Relaxed structures from a DFT study of a vacancy of Ge next to interstitial F in Ge (Fd-3m); at the measured lattice

They can include metastable forms, forms that only their symmetry keeps from distorting, and reference structures, such as a clean host or a free molecule. Many lattices were held, and may come from another functional. Learned potentials proposed many of the starting structures, and made any amorphous part.

A supercell with the defect (1 F and 63 Ge atoms, charge +1), relaxed in r2SCAN:
64
Lattice="-11.3141 0.0001 0 -0.0001 11.3155 0 0 0 -11.3156" pbc="T T T"
F -1.748 10.054 -10.988
Ge -4.936 0.693 -10.642
Ge -10.53 0.787 -10.611
Ge -7.759 3.562 -10.614
Ge -2.119 3.553 -10.609
Ge -10.649 6.372 -10.607
Ge -4.94 6.364 -10.595
Ge -7.781 9.192 -10.603
Ge -0.83 7.782 -9.267
Ge -6.363 2.109 -9.184
Ge -0.701 2.135 -9.213
Ge -3.55 4.933 -9.18
Ge -9.203 4.955 -9.18
Ge -6.382 7.761 -9.196
Ge -9.204 10.605 -9.206
Ge -3.636 10.656 -9.093
Ge -10.677 9.187 -7.852
Ge -7.785 0.695 -7.787
Ge -2.086 0.693 -7.793
Ge -10.613 3.536 -7.777
Ge -4.956 3.519 -7.775
Ge -7.792 6.362 -7.772
Ge -2.136 6.364 -7.788
Ge -4.98 9.15 -7.749
Ge -9.185 2.121 -6.371
Ge -3.546 2.108 -6.369
Ge -6.366 4.946 -6.365
Ge -0.695 4.967 -6.374
Ge -9.221 7.78 -6.392
Ge -0.702 10.588 -6.365
Ge -3.535 7.761 -6.346
Ge -6.385 10.62 -6.344
Ge -10.596 0.699 -4.966
Ge -7.775 3.539 -4.954
Ge -2.116 3.561 -4.971
Ge -10.616 6.385 -4.952
Ge -4.941 0.694 -4.944
Ge -4.959 6.36 -4.938
Ge -7.798 9.192 -4.931
Ge -2.127 9.191 -4.946
Ge -0.677 2.163 -3.593
Ge -9.177 4.975 -3.552
Ge -6.357 2.121 -3.545
Ge -3.552 4.953 -3.527
Ge -6.34 7.779 -3.509
Ge -0.728 7.774 -3.526
Ge -9.21 10.607 -3.519
Ge -3.525 10.604 -3.524
Ge -2.121 0.788 -2.197
Ge -7.761 0.699 -2.134
Ge -10.578 3.545 -2.15
Ge -4.953 3.536 -2.115
Ge -7.778 6.386 -2.111
Ge -2.123 6.37 -2.081
Ge -10.622 9.166 -2.107
Ge -4.876 9.183 -2.051
Ge -0.586 10.819 -0.83
Ge -3.517 2.136 -0.711
Ge -9.135 2.163 -0.74
Ge -0.688 4.93 -0.727
Ge -6.355 4.968 -0.72
Ge -9.203 7.776 -0.685
Ge -6.362 10.588 -0.714
Ge -3.459 7.782 -0.583

A supercell with the defect (1 F and 63 Ge atoms, charge +1), relaxed in PBEsol:
64
Lattice="-11.3141 0.0001 0 -0.0001 11.3155 0 0 0 -11.3156" pbc="T T T"
F -1.813 10.287 -10.916
Ge -4.947 0.685 -10.625
Ge -10.502 0.799 -10.593
Ge -2.121 3.544 -10.609
Ge -7.748 3.589 -10.607
Ge -10.699 6.394 -10.567
Ge -4.901 6.369 -10.613
Ge -7.777 9.181 -10.605
Ge -1.042 7.883 -9.456
Ge -6.379 2.109 -9.19
Ge -0.703 2.125 -9.206
Ge -3.557 4.913 -9.172
Ge -9.219 4.969 -9.195
Ge -6.375 7.731 -9.212
Ge -9.216 10.569 -9.199
Ge -3.574 10.603 -9.156
Ge -10.752 9.117 -7.916
Ge -7.796 0.672 -7.789
Ge -2.105 0.685 -7.782
Ge -10.611 3.53 -7.778
Ge -4.971 3.499 -7.759
Ge -7.806 6.36 -7.766
Ge -2.117 6.369 -7.829
Ge -4.954 9.11 -7.776
Ge -9.182 2.113 -6.376
Ge -3.539 2.109 -6.351
Ge -6.368 4.95 -6.361
Ge -0.691 4.986 -6.399
Ge -3.518 7.731 -6.355
Ge -9.243 7.799 -6.412
Ge -6.349 10.607 -6.381
Ge -0.691 10.571 -6.392
Ge -10.602 0.686 -4.974
Ge -7.779 3.531 -4.95
Ge -2.123 3.589 -4.981
Ge -2.125 9.181 -4.952
Ge -4.94 0.672 -4.933
Ge -10.618 6.384 -4.945
Ge -4.964 6.359 -4.923
Ge -7.78 9.178 -4.95
Ge -0.681 2.173 -3.619
Ge -9.179 4.97 -3.551
Ge -6.354 2.113 -3.547
Ge -3.535 4.969 -3.511
Ge -6.318 7.799 -3.486
Ge -0.741 7.759 -3.514
Ge -9.2 10.6 -3.529
Ge -3.531 10.569 -3.513
Ge -2.136 0.799 -2.226
Ge -7.755 0.686 -2.127
Ge -10.584 3.531 -2.145
Ge -4.952 3.53 -2.118
Ge -7.785 6.384 -2.11
Ge -10.628 9.163 -2.101
Ge -2.163 6.394 -2.03
Ge -4.814 9.117 -1.977
Ge -0.575 10.874 -0.839
Ge -3.524 2.125 -0.711
Ge -9.11 2.173 -0.734
Ge -0.683 4.937 -0.732
Ge -6.33 4.986 -0.724
Ge -9.215 7.759 -0.674
Ge -6.337 10.571 -0.724
Ge -3.274 7.883 -0.372

A supercell with the defect (1 F and 63 Ge atoms, charge +1), relaxed in RPBE:
64
Lattice="-11.3141 0.0001 0 -0.0001 11.3155 0 0 0 -11.3156" pbc="T T T"
F -1.83 10.317 -10.899
Ge -4.954 0.691 -10.629
Ge -10.493 0.804 -10.593
Ge -2.119 3.545 -10.611
Ge -7.743 3.603 -10.608
Ge -10.705 6.395 -10.566
Ge -4.889 6.37 -10.613
Ge -7.776 9.181 -10.606
Ge -1.075 7.889 -9.49
Ge -6.387 2.11 -9.191
Ge -0.704 2.124 -9.208
Ge -3.561 4.901 -9.168
Ge -9.224 4.97 -9.194
Ge -6.378 7.722 -9.216
Ge -9.22 10.562 -9.198
Ge -3.595 10.62 -9.135
Ge -10.772 9.111 -7.938
Ge -7.799 0.667 -7.791
Ge -2.101 0.691 -7.776
Ge -10.609 3.525 -7.778
Ge -4.976 3.494 -7.753
Ge -7.811 6.36 -7.763
Ge -2.117 6.37 -7.841
Ge -4.956 9.093 -7.774
Ge -9.181 2.109 -6.374
Ge -6.371 4.951 -6.359
Ge -0.685 4.993 -6.409
Ge -3.514 7.722 -6.352
Ge -9.253 7.806 -6.421
Ge -6.345 10.606 -6.385
Ge -0.69 10.564 -6.395
Ge -3.539 2.11 -6.343
Ge -10.601 0.681 -4.976
Ge -2.122 3.603 -4.986
Ge -7.777 9.177 -4.952
Ge -2.124 9.181 -4.953
Ge -4.939 0.667 -4.931
Ge -7.779 3.53 -4.95
Ge -10.617 6.389 -4.946
Ge -4.966 6.36 -4.919
Ge -0.679 2.178 -3.628
Ge -9.176 4.973 -3.553
Ge -6.355 2.109 -3.548
Ge -3.536 4.97 -3.505
Ge -6.309 7.806 -3.476
Ge -0.747 7.755 -3.514
Ge -9.203 10.595 -3.527
Ge -3.532 10.562 -3.509
Ge -2.137 0.804 -2.235
Ge -7.753 0.681 -2.128
Ge -10.58 3.53 -2.149
Ge -4.951 3.525 -2.12
Ge -7.783 6.389 -2.112
Ge -10.631 9.154 -2.098
Ge -2.165 6.395 -2.023
Ge -4.791 9.111 -1.957
Ge -0.567 10.883 -0.847
Ge -3.522 2.124 -0.71
Ge -9.101 2.178 -0.735
Ge -0.679 4.933 -0.736
Ge -6.321 4.994 -0.73
Ge -9.215 7.755 -0.668
Ge -6.335 10.564 -0.725
Ge -3.24 7.889 -0.34
